DFT results

Li5Ni3N3 in P-62m
functional: TASK
remark: not checked against measurements
ρλ along the a axis at constant λ: 249 ×10⁻¹⁶ Ω m²
c-axis ρ₀λ figure of merit in the constant-mean-free-path approximation: 3.96 ×10⁻¹⁶ Ω m²
directionally averaged resistivity–mean free path product, constant-λ approximation: 11.5 ×10⁻¹⁶ Ω m²

oxygen vacancy near the a-Al2O3/a-InGa3Zn2O8 interface, 0.7 Å into the amorphous Al2O3 from interface 1, total charge 0, reaction: the O vacancy + H2 → 2 H on its cations
functional: RPBE + transition-state theory with a kT/h prefactor
remark: one path at one site in one model; not checked against measurements
decadic logarithm of the ZPVE-corrected rate constant of the reverse reaction in s⁻¹ at 125 °C: -10.9
decadic logarithm of the ZPVE-corrected rate constant of the reverse reaction in s⁻¹ at 400 °C: -0.9

Ce-doped tetragonal ZrO2 (P42/nmc) with 3.12% of the cation sites substituted, fully relaxed, single Zr31CeO64 SQS
functional: r2SCAN meta-GGA
min(a_pc, b_pc, c_pc): 5.104 Å
median of the three pseudocubic lattice parameters: 5.104 Å
longest edge of the pseudocubic cell: 5.236 Å

short-circuited VN(111)/ZrO2(111)/VN(111) capacitor with a ferroelectric Pca2_1 film and N-terminated electrodes, abrupt monodomain MFM stack, ferroelectric of 6 cation layers, rs-VN strained to its lattice, P with respect to cubic fluorite
functional: r2SCAN+rVV10
remark: the same calculation in HSE06 missed its lab check; the electrode is strained by up to 6.5%; an electrode reconstructed
φ_Bn at the interface where P points from the electrode into the film: 1.12 eV
n-type Schottky barrier with polarisation pointing towards the interface: 1.48 eV
hole Schottky barrier height with polarization pointing away from the interface: 3.29 eV
hole injection barrier at the electrode to which the polarization points: 2.93 eV

defective TiO2 (structure type α-PbO2) with 1 Ti missing and 4 O substituted by F in 8 f.u., stress-free P1 structure, lowest-energy arrangement identified
functional: HSE06 on r2SCAN+rVV10 geometries
remark: not checked against measurements; the α-PbO2-type cell's phonons weren't tested
calculated energy band gap: 4.39 eV

gaseous TiO(OH)2⁺, doublet, cation of: dihydroxooxotitanium
functional: ωB97X-D3(BJ)
min. Ti-O distance (centre to ligand): 1.720 Å
longest Ti–O distance from the central atom to a ligand: 1.781 Å
smallest O–Ti–O bond angle: 109 °
maximum O–Ti–O valence angle: 123 °

clean Ru(0001), bis(ethylcyclopentadienyl)ruthenium adsorbed on a full inhibitor layer of trimethoxy(propyl)silane (bound by Si(nPr)(OMe)3 → SiC6H15O3* + ½ H2; 1.9 per nm²), less one molecule per cell,, 1.57 nm² supercell
functional: transition-state theory on rev-vdW-DF2//r2SCAN+rVV10
remark: not checked against measurements; with estimated vibrations
Arrhenius activation energy E_a,des for desorption of the intact molecule, T = 250 °C: 1.13 eV
log10 of the molecular desorption rate constant in s⁻¹ at 150 °C: 5.0
log10 of the molecular desorption rate constant in s⁻¹ at 250 °C: 7.6
log10 of the molecular desorption rate constant in s⁻¹ at 350 °C: 9.3

gaseous TeEtF⁻, doublet, anion of: ethylfluorotellurium
functional: ωB97X-D3(BJ)
vibrational zero-point energy: 1.804 eV

an O vacancy near the interface of HfO2/SiO2 on Si(110), 1.6 Å into the amorphous SiO2 from interface 2, the first interface of SiO2 with HfO2, at a site bonded to 2 Si
functional: HSE06 hybrid DFT
remark: one site in one model; a metastable level; not converged with the cell's size; this method missed its lab check; includes rebonding
mass-weighted displacement ΔQ between charge states +2 and +1: 15.6 amu^½ Å

gaseous bis(dimethylamino)silane (SiH2(NMe2)2), N atom (bonded to 2 C and Si; one of 2 alike), free molecule
functional: r2SCAN+rVV10
d(N–C): 1.45 Å
d(N–Si): 1.71 Å

CoSi in P2_13, freestanding 0.76 nm (111) film, asymmetric slab of 12 atomic layers, Co-terminated top surface cut 0.71 Å above the next Si layer, T = 300 K, transport along [10-1]
functional: PBEsol on rescaled r2SCAN geometries
remark: not checked against measurements; functionals differ widely on its moments
ballistic electrical conductance per unit transverse length: 2.75 G₀/nm
specific ballistic conductance G_b/A: 0.281 ×10¹⁵ S/m²
conductance per unit cross section relative to bulk in the ballistic limit: 3.69
conductivity relative to bulk at the same constant relaxation time: 2.34
ratio of majority-spin to total ballistic conductance: 36 %

gas-phase dissociative electron attachment e⁻ + SH(OMe) → S(OMe)⁻ + H
functional: B2GP-PLYP-D3(BJ)//ωB97X-D3(BJ)
remark: not checked against measurements
thermochemical threshold at 0 K: 1.55 eV

HCl on NH2/H-terminated AlN(10-10), one NH2 per top Al and one H per top N, coverage 1.08 per nm², reacted: split into Cl (unbound) and H (on N), 1 Cl-H bond opened
functional: r2SCAN+rVV10
remark: not checked against measurements; other products may be lower
reaction energy for chemisorption from the gas, with reaction at the surface (negative = exothermic): -1.53 eV

one Sr atom on free-standing graphene with a divacancy rebuilt as three pentagons and three heptagons, where it lands
functional: r2SCAN+rVV10
Q_B(Sr): 1.53 e
Hirshfeld magnetic moment of Sr: 0.00 Bohr magnetons
total spin magnetic moment: 0 Bohr magnetons
minimum Sr–C separation: 2.62 Å

low-density a-InGaZnO4 (4.75 g/cm³) with interstitial H, averaged across sites
functional: HSE06 hybrid DFT
remark: a learned potential made the glass; not checked against measurements
lowest single-hop barrier for proton transfer to another O, charge +1: 0.77 eV

SiH2OH_ads → SiHOH_ads + H_ads on silicon-terminated Mo5Si3(110)
functional: harmonic transition-state theory on rev-vdW-DF2
remark: this method missed its lab check on barriers
decadic logarithm of the forward rate coefficient in s⁻¹ at 200 °C: 7.0
decadic logarithm of the forward rate coefficient in s⁻¹ at 300 °C: 8.0
decadic logarithm of the forward rate coefficient in s⁻¹ at 400 °C: 8.8
log₁₀(k_−1/s⁻¹), reverse step, per site with θ = 1 for each reacting adsorbate, T = 300 °C: 7.3

fcc Cu(310) with a flat, clean surface, primitive surface cell
functional: PBEsol + Boltzmann transport
remark: the same calculation in r2SCAN missed its lab check
diffuse scattering fraction 1 - p (0 for specular scattering): 0.489
thickness-normalized surface resistivity contribution, Δρ·t per surface, thick film, current-direction average: 6.05 μΩ cm nm
thickness-normalised excess resistivity Δρ·d for one surface of a thick film, current in the [001] direction: 6.27 μΩ cm nm
thickness-normalised excess resistivity Δρ·d for one surface of a thick film, current in the [1-30] direction: 5.84 μΩ cm nm
non-specularity 1 − p of electron scattering, unrelaxed geometry (0 if specular): 0.495
dρ/d(1/t) per surface in the thick-film limit for specularity parameter p = 0: 12.38 μΩ cm nm

MoAl12 in Im-3, r2SCAN-relaxed structure
functional: HSE06 hybrid DFT
ρ₀ × λ, isotropic constant electron mean free path: 23.0 ×10⁻¹⁶ Ω m²

I atom elimination from MoClI upon gas-phase electron capture to leave the MoCl⁻ anion
functional: r2SCAN-D4//ωB97X-D3(BJ)
remark: not checked against measurements; a ground state's spin is unsure
thermochemical threshold at 0 K: 1.50 eV

gas-phase protolysis Si(CH3)3(N(CH3)2) + HI → SiI(CH3)2(N(CH3)2) + CH4
functional: transition-state theory with Eckart tunneling on ωB97M-V//ωB97X-D3(BJ)
remark: this method missed its lab check on rates
log10 of the ratio of reaction rate to collision rate at 100 °C in the high-pressure limit: -20.0
log10 of the ratio of reaction rate to collision rate at 200 °C in the high-pressure limit: -16.8
log10 of the ratio of reaction rate to collision rate at 300 °C in the high-pressure limit: -14.7
log10 of the ratio of reaction rate to collision rate at 400 °C in the high-pressure limit: -13.2

asymmetric Σ3 (55-1)/(117)[1-10] tilt grain boundary in CsCl-type RuAl
functional: LAK + Landauer transport
remark: the same calculation in r2SCAN missed its lab check on pure metals' clean boundaries
specific resistance: 1.61 fΩ m²
mean probability of electron backscattering into the (55-1) grain for incidence from that grain: 69.2 %
mean probability of electron backscattering into the (117) grain for incidence from that grain: 66.9 %
Landauer G/A: 0.4221 ×10¹⁵ S/m²

fluorinated wurtzite ZnO(10-10), with 11.9 F per nm², reaction Zn* + 2 F* + 2 CF3COOH(g) → Zn vacancy + Zn(CF3COO)2(g) + 2 HF(g) at a top Zn atom (originally bonded to 4 F and 1 O), 1.34 nm² cell
functional: RPBE//r2SCAN+rVV10
remark: r2SCAN+rVV10 missed its lab check on which materials etch; the surface is metastable, as it has a lower form
net reaction energy per atom removed: 1.26 eV

amorphous Si3N4 with 4.3 NH2 and 4.3 NH per nm², reaction N-H* + MoCl5 → N-MoCl4* + HCl at a full inhibitor layer of benzenethiol (bound by PhSH + NH2* → C6H5S* + NH3; 3.4 per nm²), less one molecule per cell,, 1.16 nm² cell
functional: rev-vdW-DF2//r2SCAN+rVV10
remark: not checked against measurements; its edge-sharing tetrahedra may be unusually reactive; one patch of a glass that a learned potential made; the slab has a lower form
ΔE_r for non-interacting reactants going to non-interacting products: -0.94 eV

a-GaZnO (Ga:Zn = 1:1), Ga atom (with a share of the trapped electrons; neighbours O at 1.89, 2.01 and 2.05 Å; nearest metal Zn at 2.41 Å; 2.92 Å from the defect) at interstitial H (charge -1; as a hydroxyl; nearest metals Ga at 2.4 Å, Zn at 2.4 Å, Ga at 2.7 Å, Ga at 2.8 Å and Ga at 2.8 Å)
functional: r2SCAN meta-GGA
remark: such values missed their lab check; a learned potential made the glass; metals trap two of the electrons, and in HSE06 such forms are almost never as stable as charge +1; includes a lasting rearrangement of the glass
nuclear quadrupole coupling constant C_Q of ⁷¹Ga: -38.5 MHz
EFG asymmetry parameter η: 0.38